Relaxed structures from a DFT study of a Ti vacancy in a stack of amorphous HfO2 between TiN(001) electrodes with 5.2 more O per nm²

They can include metastable forms and reference structures, such as a clean host or a free molecule. Learned potentials proposed many of the starting structures, and made any amorphous part.

A periodic cell (Hf53N65O118Ti64), relaxed in r2SCAN:
300
Lattice="10.79 0 0 0 10.79 0 0.7237 -0.3621 28.615" pbc="T T T"
Ti 3.468 3.945 0.001
N 2.095 10.211 0.036
Ti 4.352 10.656 0.038
N 3.89 1.911 0.137
Ti 10.071 3.128 0.06
N 9.666 5.209 0.092
N 2.991 6.073 0.118
N 7.197 6.881 0.121
Ti 2.483 8.161 0.074
N 8.848 9.367 0.111
N 6.338 0.257 0.206
N 10.459 1.084 0.236
N 7.975 2.719 0.233
N 1.35 3.54 0.205
N 5.534 4.407 0.187
N 0.505 7.709 0.173
N 4.753 8.574 0.173
N 6.782 8.964 2.113
N 8.411 0.645 2.231
N 1.776 1.482 2.189
Ti 3.904 1.919 2.235
N 5.932 2.315 2.228
Ti 7.956 2.684 2.239
N 10.064 3.143 2.204
N 3.444 3.986 2.177
Ti 5.534 4.407 2.236
N 7.596 4.811 2.203
N 0.934 5.641 2.195
Ti 2.997 6.058 2.233
N 5.109 6.489 2.197
N 9.233 7.302 2.204
Ti 0.451 7.754 2.223
N 2.591 8.145 2.171
Ti 4.788 8.565 2.243
Ti 2.141 10.214 2.217
N 4.269 10.618 2.186
Ti 6.385 0.202 2.275
Ti 10.449 1.026 2.253
Ti 1.373 3.54 2.253
Ti 9.648 5.232 2.26
Ti 7.197 6.948 2.276
Ti 8.805 9.376 2.266
N 0.101 9.792 2.256
Ti 1.78 1.479 4.32
N 3.859 1.901 4.336
Ti 10.065 3.141 4.319
N 1.36 3.565 4.348
Ti 3.447 3.977 4.308
N 5.507 4.415 4.333
Ti 7.591 4.758 4.341
N 9.653 5.23 4.333
Ti 0.934 5.648 4.322
N 3.023 6.06 4.315
Ti 5.129 6.526 4.335
N 7.187 6.823 4.321
N 0.499 7.717 4.338
Ti 2.556 8.141 4.313
N 4.612 8.54 4.321
N 2.214 10.218 4.32
Ti 4.317 10.591 4.302
N 6.328 0.308 4.358
Ti 8.368 0.602 4.373
N 10.483 1.069 4.358
Ti 5.926 2.359 4.357
N 8.002 2.705 4.352
Ti 9.195 7.352 4.362
N 8.884 9.395 4.352
Ti 0.152 9.802 4.381
Ti 6.316 0.205 6.437
Ti 1.369 3.556 6.441
Ti 5.523 4.372 6.425
Ti 9.667 5.191 6.424
Ti 2.992 6.028 6.399
N 5.097 6.476 6.436
Ti 7.168 6.967 6.38
Ti 0.503 7.733 6.444
Ti 4.74 8.588 6.384
Ti 8.736 9.399 6.424
Ti 2.248 10.241 6.434
N 4.273 10.626 6.436
N 8.407 0.656 6.498
Ti 10.506 1.105 6.451
N 1.783 1.498 6.484
Ti 3.85 1.912 6.455
N 5.927 2.31 6.488
Ti 8.007 2.688 6.461
N 10.077 3.147 6.469
N 3.442 3.976 6.465
N 7.587 4.806 6.466
N 0.937 5.644 6.47
N 9.235 7.322 6.485
N 2.602 8.14 6.457
N 10.905 9.803 6.499
N 6.735 8.973 6.588
N 3 6.027 8.444
N 10.53 1.096 8.521
N 3.833 1.915 8.501
N 7.989 2.739 8.508
N 1.382 3.572 8.548
N 5.552 4.36 8.505
N 9.636 5.236 8.473
Ti 5.117 6.434 8.515
N 7.175 6.88 8.456
N 0.542 7.756 8.537
N 4.647 8.545 8.517
N 2.215 10.232 8.496
N 6.324 0.238 8.595
Ti 9.184 7.357 8.644
Ti 2.661 8.139 8.615
N 8.788 9.387 8.562
Ti 7.629 4.826 8.674
Ti 0.956 5.634 8.715
Ti 10.936 9.838 8.655
Ti 8.413 0.652 8.828
Ti 1.77 1.517 8.833
Ti 5.941 2.301 8.812
Ti 6.67 8.948 8.794
Ti 10.065 3.153 8.88
Ti 3.426 3.977 8.853
Ti 4.236 -0.091 9.017
O 5.042 6.134 10.346
O 0.679 5.796 10.486
O 2.663 7.977 10.49
O 0.277 9.802 10.517
O 8.633 0.836 10.556
O 5.709 2.433 10.597
O 9.971 3.417 10.583
O 3.689 3.84 10.634
O 7.64 4.909 10.569
O 9.33 7.368 10.558
O 6.377 8.517 10.621
O 4.151 0.221 10.715
O 1.85 1.48 10.704
Hf 5.779 4.423 11.316
Hf 0.655 7.849 11.28
Hf 9.631 5.242 11.591
Hf 4.401 7.607 11.589
Hf 7.947 8.431 11.929
Hf 3.744 2.025 11.956
Hf 0.985 0.201 12.085
O 7.365 10.389 12.396
Hf 8.433 1.343 12.485
O 7.288 2.924 12.561
O 1.609 9.125 12.643
O 5.507 6.105 12.715
O 10.905 6.564 12.703
O 9.75 8.917 12.681
O 8.312 6.487 12.82
O 3 6.811 12.854
O 10.436 1.378 12.98
O 2.393 3.457 13.023
O 4.843 3.649 13.015
O 4.541 9.011 12.981
O 2.543 0.85 13.165
O 10.001 4.163 13.169
O 4.975 1.152 13.576
O 7.005 8.294 13.748
Hf 3.374 5.144 13.908
Hf 6.104 10.13 14.024
Hf 0.681 3.291 14.119
Hf 9.76 7.465 14.139
Hf 2.833 8.614 14.245
Hf 6.282 2.793 14.413
Hf 6.65 6.313 14.425
O 7.517 1.085 14.464
O 7.394 4.474 14.711
O 1.613 4.946 14.97
O 0.81 7.81 14.967
Hf 3.326 0.945 15.193
O 4.914 5.235 15.229
O 4.391 9.861 15.252
O 1.886 10.123 15.254
O 3.209 7.024 15.494
O 9.262 8.896 15.509
O 1.716 2.111 15.581
O 8.562 6.478 15.552
O 10.168 3.319 15.813
O 10.101 0.666 15.861
O 4.771 2.398 15.866
O 6.841 9.94 16.007
O 6.195 7.326 16.192
Hf 11.009 9.569 16.29
O 7.387 2.714 16.436
Hf 8.712 4.524 16.365
Hf 8.208 0.729 16.53
Hf 1.377 6.485 16.533
Hf 11.164 2.008 17.143
Hf 4.57 6.396 17.079
Hf 7.899 8.22 17.052
O 3.549 0.437 17.203
O 10.497 5.517 17.173
Hf 5.088 9.824 17.306
O 0.631 8.04 17.531
Hf 5.68 2.752 17.683
O 4.029 8.245 17.711
O 0.79 0.073 17.85
O 5.778 4.76 17.847
O 8.993 9.9 17.756
O 6.457 0.789 17.906
O 2.736 5.808 17.879
O 9.362 1.682 18.137
O 8.425 4.323 18.337
O 8.193 6.691 18.305
O 6.515 8.866 18.496
O 1.741 2.234 18.625
Hf 2.645 0.424 19.039
Hf 9.968 5.895 19.095
O 4.526 2.047 19.226
O 10.691 3.942 19.441
O 4.93 6.472 19.378
O 4.557 10.245 19.444
Hf 10.086 10.498 19.42
O 6.822 2.846 19.636
Hf 6.879 5.48 19.59
Hf 8.89 2.86 19.857
O 9.681 8.389 19.874
Hf 6.289 0.668 19.98
Hf 2.924 6.114 20.007
O 0.925 6.548 20
O 1.315 9.908 19.98
O 2.951 4.115 20.142
Hf 5.256 8.361 20.247
O 8.319 0.669 20.334
O 10.595 1.519 20.486
Hf 1.282 2.967 20.616
O 8.678 5.073 20.628
O 7.144 7.292 20.592
O 3.066 8.021 20.784
O 2.667 1.343 20.865
Hf 4.464 3.041 21.015
Hf 0.782 8.325 21.08
O 5.667 4.653 21.329
O 6.432 9.762 21.261
Hf 8.491 8.478 21.605
O 10.161 9.908 21.581
O 5.536 1.445 21.741
O 8.91 2.888 21.97
O 0.589 4.311 22.042
O 2.987 5.913 22.142
O 9.878 7.145 22.131
O 5.222 7.418 22.157
Hf 9.581 0.971 22.363
O 3.885 9.995 22.423
O 3.026 3.001 22.553
Hf 9.437 4.994 22.656
Hf 2.728 0.819 22.872
O 0.705 1.405 23.005
O 1.406 8.369 23.026
O 8.143 10.317 22.958
Hf 5.818 -0.145 23.143
Hf 3.477 7.86 23.07
Hf 5.869 5.616 23.158
O 7.731 5.983 23.195
Hf 2.011 4.734 23.466
O 4.239 1.166 24.207
O 10.888 5.743 24.191
O 6.413 3.775 24.259
O 6.831 1.128 24.409
O 9.293 3.889 24.42
O 3.933 4.51 24.414
O 6.553 9.205 24.437
O 9.444 1.184 24.536
O 1.869 -0.034 24.582
O 2.409 6.612 24.62
O 4.961 6.8 24.574
O 9.649 8.837 24.604
O 4.003 9.072 24.699
Hf 11.219 7.718 24.756
O 1.215 3.356 24.854
Hf 4.871 2.832 25.115
Hf 8.291 10.17 25.114
Hf 11.399 1.46 25.221
Hf 7.923 2.628 25.247
Hf 5.575 8.275 25.945
Hf 10.498 4.612 25.956
Hf 3.667 5.781 26.076
Hf 2.946 9.927 26.12
O 1.218 8.83 26.37
O 6.234 2.524 26.578
O 10.169 6.665 26.575
O 10.238 -0.193 26.744
O 8.078 0.987 26.746
O 8.483 4.208 26.743
O 7.499 8.821 26.703
O 2.262 1.051 26.76
O 10.637 2.672 26.811
O 4.031 3.784 26.776
O 1.689 5.245 26.767
O 5.681 6.255 26.803
O 3.584 7.801 26.83
O 4.939 10.146 26.798
Ti 11.335 9.556 28.047
Ti 9.119 0.389 28.221
Ti 6.722 1.899 28.243
Ti 9.998 6.877 28.375
Ti 8.28 4.438 28.528
Ti 7.539 8.607 28.538
Ti 2.452 1.143 28.595
Ti 1.672 5.24 28.604
Ti 5.882 6.137 28.598
